GGA-PBE predicts that lithium gallate (space group P4/mmm) has a calculated direct band gap of 0.905 eV. In experiments on LiGaO2 (Pna21), the band gap is 5.2 eV.